According to DFT (r2SCAN), CaRh4Sb2 (P42/mnm) has a bare conduction-electron plasma energy Ep of 3.79 eV, a smallest principal Drude plasma energy ħω_p of 2.68 eV, a lowest bulk plasmon energy of 8.43 eV, a plasmonic quality factor −ε1/ε2 at 633 nm of 0.26, a solar energy absorption of an opaque layer of 39 % and a visible light transmittance of a 10 nm film of 23 %. At the DFT (r2SCAN) level, TaNbV2Ni2 (Amm2) shows a bare conduction-electron plasma energy Ep of 2.09 eV, a smallest principal Drude plasma energy ħω_p of 1.84 eV, a lowest bulk plasmon energy of 9.79 eV, a plasmonic quality factor −ε1/ε2 at 633 nm of 0.09, a solar energy absorption of an opaque layer of 36 % and a visible light transmittance of a 10 nm film of 15 %. According to DFT (r2SCAN), Nb4SnSiC2 (P-6m2) has a bare conduction-electron plasma energy Ep of 4.31 eV, a smallest principal Drude plasma energy ħω_p of 2.84 eV, a lowest bulk plasmon energy of 20.37 eV, a solar energy absorption of an opaque layer of 42 %, a visible light transmittance of a 10 nm film of 23 % and a hyperbolic window width of 0.00 eV. According to DFT (r2SCAN), Cu2Au3Zn4 (C2/m) has a bare conduction-electron plasma energy Ep of 7.89 eV, a smallest principal Drude plasma energy ħω_p of 7.57 eV, a plasmonic quality factor −ε1/ε2 at 633 nm of 1.1, a solar energy absorption of an opaque layer of 21 %, a visible light transmittance of a 10 nm film of 29 % and a hyperbolic window width of 0.00 eV. At the DFT (r2SCAN) level, La2Pd4CuAs3 (P-4m2) shows a bare conduction-electron plasma energy Ep of 3.48 eV, a smallest principal Drude plasma energy ħω_p of 1.99 eV, a lowest bulk plasmon energy of 13.38 eV, a solar energy absorption of an opaque layer of 49 %, a visible light transmittance of a 10 nm film of 32 % and a hyperbolic window width of 0.00 eV. According to DFT (r2SCAN), ZrFeNiAl (F-43m) has a bare conduction-electron plasma energy Ep of 3.31 eV, a lowest bulk plasmon energy of 15.98 eV, a solar energy absorption of an opaque layer of 47 %, a visible light transmittance of a 10 nm film of 28 % and an average interband ε₂ between 800 and 2500 nm of 31. At the r²SCAN+rVV10 level, EuAgSb (P63/mmc) shows a bare conduction-electron plasma energy Ep of 1.53 eV, a smallest principal Drude plasma energy ħω_p of 0.97 eV, a lowest bulk plasmon energy of 12.26 eV, a solar energy absorption of an opaque layer of 58 %, a visible light transmittance of a 10 nm film of 20 % and a hyperbolic window width of 0.00 eV. According to DFT (r2SCAN), YMg3Ir (P21/m) has a bare conduction-electron plasma energy Ep of 3.99 eV, a smallest principal Drude plasma energy ħω_p of 3.54 eV, a lowest bulk plasmon energy of 10.41 eV, a plasmonic quality factor −ε1/ε2 at 633 nm of 0.50, a solar energy absorption of an opaque layer of 35 % and a visible light transmittance of a 10 nm film of 30 %. At the DFT (r2SCAN) level, La4Ni2InB6 (R-3m) shows a bare conduction-electron plasma energy Ep of 2.20 eV, a lowest bulk plasmon energy of 14.08 eV, a solar energy absorption of an opaque layer of 48 %, a visible light transmittance of a 10 nm film of 18 %, a hyperbolic window width of 0.00 eV and an average interband ε₂ between 800 and 2500 nm of 29. According to DFT (r2SCAN), LaZnAlGe2 (P3m1) has a bare conduction-electron plasma energy Ep of 1.65 eV, a lowest bulk plasmon energy of 14.16 eV, a solar energy absorption of an opaque layer of 51 %, a visible light transmittance of a 10 nm film of 22 %, a hyperbolic window width of 0.00 eV and an average interband ε₂ between 800 and 2500 nm of 16. According to DFT (r2SCAN), YMgB (Cmcm) has a bare conduction-electron plasma energy Ep of 4.62 eV, a smallest principal Drude plasma energy ħω_p of 3.69 eV, a lowest bulk plasmon energy of 14.18 eV, a plasmonic quality factor −ε1/ε2 at 633 nm of 0.52, a solar energy absorption of an opaque layer of 37 % and a visible light transmittance of a 10 nm film of 29 %. According to DFT (r2SCAN), La3Ni3In8 (C2/m) has a bare conduction-electron plasma energy Ep of 2.72 eV, a smallest principal Drude plasma energy ħω_p of 2.12 eV, a lowest bulk plasmon energy of 12.11 eV, a plasmonic quality factor −ε1/ε2 at 633 nm of 0.07, a solar energy absorption of an opaque layer of 41 % and a visible light transmittance of a 10 nm film of 21 %. At the DFT (r2SCAN) level, Sr2Pd6Ge3 (P-62m) shows a bare conduction-electron plasma energy Ep of 3.42 eV, a smallest principal Drude plasma energy ħω_p of 3.06 eV, a lowest bulk plasmon energy of 12.21 eV, a plasmonic quality factor −ε1/ε2 at 633 nm of 0.07, a solar energy absorption of an opaque layer of 42 % and a visible light transmittance of a 10 nm film of 26 %. At the DFT (r2SCAN) level, CoAl12 (Im-3) shows a bare conduction-electron plasma energy Ep of 6.16 eV, a lowest bulk plasmon energy of 16.60 eV, a plasmonic quality factor −ε1/ε2 at 633 nm of 0.72, a solar energy absorption of an opaque layer of 23 %, a visible light transmittance of a 10 nm film of 8 % and an average interband ε₂ between 800 and 2500 nm of 82. At the DFT (r2SCAN) level, HfZr3Ru4 (R-3m) shows a bare conduction-electron plasma energy Ep of 4.51 eV, a lowest bulk plasmon energy of 12.76 eV, a solar energy absorption of an opaque layer of 46 %, a visible light transmittance of a 10 nm film of 22 %, a hyperbolic window width of 0.00 eV and an average interband ε₂ between 800 and 2500 nm of 29. According to DFT (r2SCAN), Ca3AgIn (Cmcm) has a bare conduction-electron plasma energy Ep of 4.03 eV, a smallest principal Drude plasma energy ħω_p of 3.32 eV, a lowest bulk plasmon energy of 10.11 eV, a plasmonic quality factor −ε1/ε2 at 633 nm of 1.6, a solar energy absorption of an opaque layer of 33 % and a visible light transmittance of a 10 nm film of 61 %. At the DFT (r2SCAN) level, La2Y2In (R-3m) shows a bare conduction-electron plasma energy Ep of 2.79 eV, a smallest principal Drude plasma energy ħω_p of 2.13 eV, a lowest bulk plasmon energy of 11.12 eV, a plasmonic quality factor −ε1/ε2 at 633 nm of 0.24, a solar energy absorption of an opaque layer of 39 % and a visible light transmittance of a 10 nm film of 20 %. At the DFT (r2SCAN) level, Mn2NiZn (P4mm) shows a bare conduction-electron plasma energy Ep of 3.67 eV, a smallest principal Drude plasma energy ħω_p of 0.82 eV, a lowest bulk plasmon energy of 13.47 eV, a solar energy absorption of an opaque layer of 44 %, a visible light transmittance of a 10 nm film of 19 % and a hyperbolic window width of 0.35 eV. At the DFT (r2SCAN) level, Ca3Zn4Si2 (C2/m) shows a bare conduction-electron plasma energy Ep of 3.85 eV, a smallest principal Drude plasma energy ħω_p of 3.16 eV, a lowest bulk plasmon energy of 13.02 eV, a plasmonic quality factor −ε1/ε2 at 633 nm of 0.27, a solar energy absorption of an opaque layer of 45 % and a visible light transmittance of a 10 nm film of 29 %. According to DFT (r2SCAN), CaCo2Ga (R-3m) has a bare conduction-electron plasma energy Ep of 4.74 eV, a smallest principal Drude plasma energy ħω_p of 1.00 eV, a lowest bulk plasmon energy of 12.72 eV, a plasmonic quality factor −ε1/ε2 at 633 nm of 0.20, a solar energy absorption of an opaque layer of 45 % and a visible light transmittance of a 10 nm film of 35 %. According to DFT (r2SCAN), Sr3Pd2Au3 (Cmcm) has a bare conduction-electron plasma energy Ep of 3.07 eV, a smallest principal Drude plasma energy ħω_p of 2.66 eV, a lowest bulk plasmon energy of 8.44 eV, a plasmonic quality factor −ε1/ε2 at 633 nm of 0.21, a solar energy absorption of an opaque layer of 49 % and a visible light transmittance of a 10 nm film of 42 %. At the DFT (r2SCAN) level, Y2Ni3RhGa4 (P-4m2) shows a bare conduction-electron plasma energy Ep of 4.60 eV, a smallest principal Drude plasma energy ħω_p of 3.72 eV, a lowest bulk plasmon energy of 14.21 eV, a plasmonic quality factor −ε1/ε2 at 633 nm of 0.40, a solar energy absorption of an opaque layer of 37 % and a visible light transmittance of a 10 nm film of 30 %. At the DFT (r2SCAN) level, TaRu6In5 (Cmmm) shows a bare conduction-electron plasma energy Ep of 4.28 eV, a smallest principal Drude plasma energy ħω_p of 3.85 eV, a lowest bulk plasmon energy of 16.88 eV, a solar energy absorption of an opaque layer of 48 %, a visible light transmittance of a 10 nm film of 24 % and a hyperbolic window width of 0.00 eV. At the DFT (r2SCAN) level, Mg12RuIn6 (R-3) shows a bare conduction-electron plasma energy Ep of 3.64 eV, a lowest bulk plasmon energy of 11.97 eV, a plasmonic quality factor −ε1/ε2 at 633 nm of 0.68, a solar energy absorption of an opaque layer of 25 %, a visible light transmittance of a 10 nm film of 14 % and a hyperbolic window width of 0.00 eV.